According to GGA-PBE, InGaAl2O6 (Cm) (-0.5% uniaxial strain along [100]) has a distance from O to its farthest first-shell neighbor of 1.960 Å and an average lateral strain of 0.164 %.

According to GGA-PBE, LuScTa2O8 (C2) (-1% biaxial strain in the (001) plane) has a distance from O to its farthest first-shell neighbor of 1.971 Å and an out-of-plane strain normal to (001) of 0.936 %.